DFT results

zinc-blende Si0.5Ge0.5 (space group F-43m), defect pair of a Si vacancy and B replacing Ge, an ordered alloy, charge 0, spin 1/2, about Cs symmetry, nucleus: Si with 4 Ge at 2.40 to 2.41 Å, 6.08 Å from the atom with the most spin, mean of 2 alike by HSE06 hybrid DFT (remark: the isotropic part lacks core polarization) => isotropic ²⁹Si hyperfine coupling a -12.5 MHz, axial ²⁹Si hyperfine coupling b (A∥ = a + 2b) -2.51 MHz
beta-Si3N4 (space group P63/m), Zr replacing Si, charge -1, spin 1/2, about Cs symmetry, nucleus: Si with 4 N at 1.67 to 1.74 Å, 3.25 Å from the atom with the most spin by DD-PBE0 on HSE06 geometries (remark: the isotropic part lacks core polarization) => isotropic ²⁹Si hyperfine coupling a -20.8 MHz, axial ²⁹Si hyperfine coupling b (A∥ = a + 2b) -1.37 MHz
4H-SiC, Mn replacing Si, 4H polytype, charge 0, spin 3/2, on the hexagonal site of Si, about C3v symmetry, nucleus: Si with 4 C at 1.87 to 1.89 Å, 3.12 Å from the atom with the most spin, mean of 3 alike by PBEsol on HSE06 geometries (remark: may be spin-contaminated; the isotropic part lacks core polarization) => isotropic ²⁹Si hyperfine coupling a -15.4 MHz, axial ²⁹Si hyperfine coupling b (A∥ = a + 2b) -1.07 MHz
Si, defect pair of an interstitial C atom and C on a lattice site, charge -1, spin 1/2, about C2v symmetry, nucleus: Si with 1 C at 1.89 Å and 3 Si at 2.35 to 2.42 Å, 1.89 Å from the atom with the most spin, mean of 2 alike by HSE06 hybrid DFT (remark: the isotropic part lacks core polarization) => isotropic ²⁹Si hyperfine coupling a 34.7 MHz, axial ²⁹Si hyperfine coupling b (A∥ = a + 2b) -0.79 MHz
sinoite (Si2N2O), silicon–oxygen divacancy, charge 0, spin 1, about C1 symmetry, nucleus: Si with 1 O at 1.64 Å and 3 N at 1.71 to 1.74 Å, 4.55 Å from the atom with the most spin by HSE06 hybrid DFT (remark: the ground state is unsure; the isotropic part lacks core polarization) => isotropic ²⁹Si hyperfine coupling a 9.26 MHz, axial ²⁹Si hyperfine coupling b (A∥ = a + 2b) -0.97 MHz
quartz (SiO2) (space group P3221), defect pair of B replacing Si and As replacing Si, charge -1, spin 1/2, about C1 symmetry, nucleus: Si with 4 O at 1.60 to 1.63 Å, 3.19 Å from the atom with the most spin by DD-PBE0 on HSE06 geometries (remark: this charge is never the stable one; the isotropic part lacks core polarization) => isotropic ²⁹Si hyperfine coupling a -3.40 MHz, axial ²⁹Si hyperfine coupling b (A∥ = a + 2b) -2.33 MHz